## rhombohedral AlInSe3 (space group R32)
r²SCAN results
cell volume per atom: 23.1 A^3/atom